Task: estimate the HSE06 result for an O vacancy near the interface of amorphous SiO2 on β-Ga2O3(-201) (3.1 Å into the amorphous SiO2 from interface 2, at a site bonded to 2 Si) (remark: one site in one model; a metastable level; not converged with the cell's size; this method missed its lab check).
Answer: (+1/0) charge transition level above the VBM of β-Ga2O3 1.66 eV, transition level below conduction band of β-Ga2O3 (+1/0) 2.53 eV, Fermi level above the amorphous SiO2 VBM at which charge states +1 and 0 have equal formation energy 2.12 eV and E_c − E(+1/0), amorphous SiO2 5.35 eV

Task: estimate the HSE06 result for an O vacancy near the interface of amorphous Al2O3 on β-Ga2O3(-201) (1.1 Å into the amorphous Al2O3 from interface 1, at a site bonded to 3 Al) (remark: one site in one model; a metastable level; not converged with the cell's size; a lower structure may be missing; this method missed its lab check).
Answer: (+2/+1) charge transition level above the VBM of β-Ga2O3 3.82 eV, transition level below conduction band of β-Ga2O3 (+2/+1) 0.38 eV, Fermi level above the amorphous Al2O3 VBM at which charge states +2 and +1 have equal formation energy 3.14 eV and E_c − E(+2/+1), amorphous Al2O3 2.30 eV